Calculated properties

| crystal | symmetry | case | functional | remark | result |
|---|---|---|---|---|---|
| monoclinic hafnium oxide | No. 14 | Nb–Mg defect pair (Nb(Hf)–Mg(Hf)), charge -2, spin 1/2, about C1 symmetry, nucleus: Hf with 7 O at 1.99 to 2.28 Å, 3.38 Å from the atom with the most spin | r2SCAN on HSE06 geometries | hardly checked against measurements for such a metal; the isotropic part lacks core polarization | A_iso(¹⁷⁷Hf) 28.5 MHz; ¹⁷⁷Hf anisotropic hyperfine parameter b (A∥ = a + 2b) 0.49 MHz |
| a-InGaZnO (In:Ga:Zn = 10:1:1) | - | In atom (bonded to 4 O; to 5 O without the defect; 3.29 Å from the defect) at interstitial H (charge -1; as a hydroxyl; nearest metals In at 2.4 Å, In at 2.5 Å, In at 2.7 Å, In at 2.9 Å and Ga at 3.2 Å) | LAK on r2SCAN geometries | such values missed their lab check, which had only other elements; a learned potential made the glass; it may ionize in a larger cell; metals trap two of the electrons, and in HSE06 such forms are almost never as stable as charge +1; includes a lasting rearrangement of the glass | ¹¹⁵In C_Q -230 MHz |
| TiSi | Pnma | Be migration by the vacancy mechanism, on Si's site, paired with a vacancy of Si, axes b < c < a, rich limits set by the pure elements or spontaneous vacancies, ignoring other compounds | PBEsol on r2SCAN geometries | the same calculation in r2SCAN missed its lab check; diffusion in real samples may be far faster | Q with thermal equilibrium vacancies (Ti-rich limit) 4.08 eV; Q with thermal equilibrium vacancies (Si-rich limit) 5.79 eV |
| MgO (magnesium oxide) | No. 225 | Sc–B defect pair (Sc(Mg)–B(Mg)), charge -1, Cs symmetry, local vibrational mode: the only one, mainly a stretch of O-B | r²SCAN | its lab check passed, but had no case like this | harmonic vibrational wavenumber 1096 cm-1; mode wavenumber in the harmonic approximation (defect B as B-10 rather than B-11) 1125 cm-1; harmonic LVM frequency with one ¹⁶O located 1.38 Å from the defect B replaced by ¹⁸O 1069 cm-1 |
| Si(001)/SiO2/HfO2 stack | - | added O atom (bonded to 2 Si at 1.61 to 1.62 Å with an angle of 152°; 1.4 Å into the amorphous SiO2 from the Si/SiO2 interface at the channel's upper face) at interstitial O (charge 0; 1.4 Å into the amorphous SiO2 from the Si/SiO2 interface at the channel's upper face) in a stack | PBEsol ΔSCF on HSE06 geometries | atoms' shifts narrowly missed their lab check; one small model of the interface; atoms move off their sites | O 1s BE shift vs. the mean BE inside defect-free a-SiO2 on the channel's top surface -0.25 eV; initial-state part of the O 1s CLS referenced to the defect-free amorphous SiO2 mean line on the channel's upper face -0.01 eV; ΔEFS(O 1s) relative to the mean line in defect-free amorphous SiO2 on the channel's upper face -0.24 eV |
| bixbyite yttrium oxide | - | Zr incorporated on the Y sublattice (Zr(Y)), q = -1, 6-fold coordinated Y site, host Y–O bond lengths 2.25–2.33 Å | r²SCAN | such values missed their lab check | initial-state shift in O 1s core-electron binding energy (ΔCEBE) from its perfect-crystal value, for a single atom 4.3 Å from the defect center -0.42 eV; initial-state shift in O 1s core-electron binding energy (ΔCEBE) from its perfect-crystal value, for a single atom 5.4 Å from the defect center -0.38 eV |
| gaseous GeOF2 | - | name: difluorooxogermanium | binary-encounter-Bethe (BEB) theory on G0W0 levels//ωB97X-D3(BJ) | this method missed its lab check | maximum total EI cross section 6.56 Å² |
| aqueous Si-N acid hydrolysis of Si(NH2)3-NH2 (SiN cluster model) with H3O⁺ | - | 1 M etchant, 2 more waters treated explicitly, associative channel | PBE0-D3(BJ)/SMD//B3LYP-D4 | this method missed its lab check | relative Gibbs energy of the pre-reactive complex (25 °C, separated reactants as zero) -42.2 kJ mol⁻¹; Gibbs free energy change at 25 °C from the separated reactants to transition state 1 (Si-O bond-forming step) -21.7 kJ mol⁻¹; Gibbs energy change from the separated reactants to the first intermediate (adduct) at 25 °C -35.3 kJ mol⁻¹; relative Gibbs energy of TS2 (3 H transfers, 25 °C, separated reactants = 0) -30.4 kJ mol⁻¹; Gibbs free energy change from the separated reactants to the second intermediate, an adduct, at 25 °C -105.9 kJ mol⁻¹; G_rel of the 3rd TS (Si-N bond-breaking step, T = 25 °C, zero at isolated reactants) -69.6 kJ mol⁻¹ |
| alpha-Al2O3 | R-3c | C on Al's site next to a vacancy of O, net spin 1 μB at charge +2 and 0 μB at charge +1 | HISS | one charge is never the lowest (negative U) | configuration coordinate displacement ΔQ for the +2/+1 transition 4.77 amu^½ Å; maximum atomic displacement between charge states +2 and +1 1.05 Å |
| amorphous In-Ga-Zn oxide (In:Ga:Zn = 2:3:1) | - | O atom (neighbours Ga at 1.91 Å (which has 5 O), In at 2.05 Å (5 O), In at 2.05 Å (5 O)), defect-free, quenched sample 4, 1 eV broadening, energy scale calibrated to ZnO's measured peak | r2SCAN with a full core hole | such values missed their lab check; a learned potential made the glass | onset energy of the oxygen K-edge NEXAFS spectrum at the 0.25 Mb level 531.67 eV; normalized first moment of the O K-edge XAS spectrum over 528–548 eV 538.58 eV; E_peak (O K-edge XAS, peak 1 of 3) 533.4 eV; E_peak (O K-edge XAS, 2nd of 3 peaks) 538.9 eV; O K-edge XANES peak position (peak 3 of 3) 546.4 eV |
| reaction H2O + In(OH)2(NHInCl2(H2O))(H2O) → In(OH)2(NH2)(H2O) + InCl2(OH)(H2O) in water | - | purely implicit solvation in pure water, undissociated molecules at 1 M | ωB97M-V/SMD//B3LYP-D4 | checked against only a few measurements | reaction free energy at 25 °C 10.1 kJ mol⁻¹; ΔE_elec of reaction 38.7 kJ mol⁻¹ |
| amorphous Ga-Zn-O with Ga:Zn = 1:1 | - | Ga atom (bonded to 4 O; 3.66 Å from the defect) at interstitial H (charge -1; as H on metal; nearest metals Zn at 1.6 Å, Zn at 1.6 Å, Ga at 2.7 Å, Ga at 3.0 Å and Ga at 3.4 Å) | r²SCAN | not checked against measurements; a learned potential made the glass; usually not the lowest form at this charge; includes a lasting rearrangement of the glass; without the cell's charged background, about 0.2 eV higher per unit of positive charge; with the core hole its sign may differ | initial-state Ga 1s core-level shift (CLS) from the mean Ga binding energy in the defect-free film -0.35 eV; ΔEB(Ga 1s, initial state) with respect to the same site in the defect-free cell -0.17 eV |
| gas-phase abstraction Cu(P(CH3)3)(acac) + O → Cu(P(CH2)(CH3)2)(acac) + OH | - | acac: acetylacetonate | PW6B95-D3(BJ)//ωB97X-D3(BJ) | the same calculation in ωB97M-V missed its lab check on activation energies; the saddle lies below the separated products | transition-state enthalpy relative to the separated reactants at 298 K for the triplet pathway -122.5 kJ mol⁻¹ |
| a single Os adatom on Au(100) | - | - | transition-state theory on RPBE with r2SCAN+rVV10's prefactor | the same calculation in r2SCAN+rVV10 missed its lab check on barriers; the adatom is metastable, as it's lower once it enters or rearranges the surface | hop frequency per pathway in the easiest direction at 25 °C 1.3e-12 s⁻¹; hop frequency per pathway in the easiest direction at 100 °C 1.1e-07 s⁻¹; hop frequency per pathway in the easiest direction at 250 °C 0.044 s⁻¹; hop frequency per pathway in the easiest direction at 400 °C 56 s⁻¹ |
| adsorbed CF4 on a hydroxylated rutile SnO2(110) slab with 4.7 terminal OH and 4.7 bridging OH per square nanometre | - | molecular adsorption, coverage 0.78 nm⁻² | rev-vdW-DF2//r2SCAN+rVV10 | not checked against measurements; depends on the slab's thickness | binding energy to the surface (negative if bound) -0.18 eV |
| alpha-gallium nitride | - | Mo interstitial (Mo(i)), charge +1, spin 1/2, about C3v symmetry, nucleus: Ga with 4 N at 1.93 to 1.96 Å, 3.85 Å from the atom with the most spin, mean of 3 alike | PBEsol on HSE06 geometries | - | e²qQ/h for ⁶⁹Ga 6.86 MHz; integrated spin magnetization in the atom's Voronoi volume 0.002 electrons |